First-principles data

Task: estimate the r²SCAN+rVV10 on rescaled rev-vdW-DF2 geometries result for P in place of one Zr atom 4.3 Å below the Si-terminated ZrSi2(021) surface (axes c < a < b, P relaxes off the site) (remark: the same calculation in rev-vdW-DF2 missed its lab check on pure metals).
Answer: E_form(P_Zr) with respect to PH3(g) − 3/2 H2(g) and solid Zr 4.44 eV

Task: estimate the RPBE on rescaled rev-vdW-DF2 geometries result for In in place of one Si atom 4.4 Å below the Co/Si-terminated CoSi(100) surface (remark: the same calculation in rev-vdW-DF2 missed its lab check on pure metals; the clean slab may be magnetic).
Answer: E_form(In_Si) with respect to InH3(g) − 3/2 H2(g) and solid Si 1.00 eV

Task: estimate the RPBE on rescaled rev-vdW-DF2 geometries result for a single magnesium solute atom on a substitutional site 4.4 Å below the (110) surface of molybdenum (remark: the same calculation in rev-vdW-DF2 missed its lab check on pure metals).
Answer: substitutional formation energy E_form (Mg supplied by solid magnesium, Mo removed to solid molybdenum) 0.75 eV

Q: What does r²SCAN+rVV10 on rescaled rev-vdW-DF2 geometries give for a single Ag_Ir defect on a site 0.7 Å under the stepped (211) surface of Ir (remark: the same calculation in rev-vdW-DF2 missed its lab check on pure metals)?
A: The substitutional formation energy E_form (Ag supplied by solid silver, Ir removed to solid iridium) is 0.24 eV and the energy of the impurity at this site relative to the same kind of site 4.6 Å deep (negative means more stable here) is -1.35 eV.

Q: What does r²SCAN+rVV10 on rescaled rev-vdW-DF2 geometries give for one N atom filling a single Pt vacancy 4.0 Å beneath the Si-terminated (011) facet of PtSi (axes b < a < c, N relaxes off the site) (remark: the same calculation in rev-vdW-DF2 missed its lab check on pure metals)?
A: The E_form(N_Pt) with respect to NH3(g) − 3/2 H2(g) and solid Pt is 2.23 eV.

Task: estimate the rev-vdW-DF2 result for one B atom filling a single Ru vacancy 4.3 Å beneath the Al-terminated (100) facet of RuAl (B relaxes off the site) (remark: this method missed its lab check on pure metals).
Answer: E_form(B_Ru) with respect to BH3(g) − 3/2 H2(g) and solid Ru 1.14 eV

Task: estimate the rev-vdW-DF2 result for Mo in place of one Ni atom 0.2 Å below the Al/Ni-terminated NiAl(110) surface (remark: this method missed its lab check on pure metals).
Answer: E_f(Mo_Ni) vs. solid Mo and FM bulk Ni 1.85 eV and energy of the impurity at this site relative to the same kind of site 4.2 Å deep (negative means more stable here) 0.10 eV

Task: estimate the rev-vdW-DF2 result for substitutional Ga on the Ni site 3.8 Å below the Ni-terminated δ-Ni2Si(100) surface (axes b < a < c, Ga relaxes off the site) (remark: this method missed its lab check on pure metals; the clean slab may be magnetic; a host atom moved far off its site).
Answer: E_sub (Ga from GaH3(g) − 3/2 H2(g), Ni to FM bulk Ni) -0.34 eV

Q: What does r²SCAN+rVV10 on rescaled rev-vdW-DF2 geometries give for one As atom filling a single Ti vacancy 1.3 Å beneath the Al-terminated (110) facet of Al3Ti (As relaxes off the site) (remark: the same calculation in rev-vdW-DF2 missed its lab check on pure metals)?
A: The E_form(As_Ti) with respect to AsH3(g) − 3/2 H2(g) and solid Ti is 1.34 eV and the energy of the impurity at this site relative to the same kind of site 4.0 Å deep (negative means more stable here) is -0.10 eV.

Q: What does r²SCAN+rVV10 on rescaled rev-vdW-DF2 geometries give for C in place of one Ti atom 4.2 Å below the TiN(100) surface (C relaxes off the site) (remark: the same calculation in rev-vdW-DF2 missed its lab check on pure metals; run without spin, though it may be magnetic)?
A: The ΔE_sub for C replacing Ti, with μ(C) = E(CH4, gas) − 2 E(H2, gas) and μ(Ti) = E(solid Ti) per atom is 8.94 eV.

Q: What does r²SCAN+rVV10 on rescaled rev-vdW-DF2 geometries give for Al/Rh-terminated RhAl(110) with one Al atom 4.3 Å below the surface replaced by W (remark: the same calculation in rev-vdW-DF2 missed its lab check on pure metals)?
A: The substitutional formation energy E_form (W supplied by solid tungsten, Al removed to solid aluminum) is 3.62 eV.

Task: estimate the r²SCAN+rVV10 on rescaled rev-vdW-DF2 geometries result for In_Rh in RhSi(011) (structure type MnP, Si termination, depth 0.5 Å) (axes b < a < c, In relaxes off the site) (remark: the same calculation in rev-vdW-DF2 missed its lab check on pure metals).
Answer: E_form(In_Rh) with respect to InH3(g) − 3/2 H2(g) and solid Rh -0.59 eV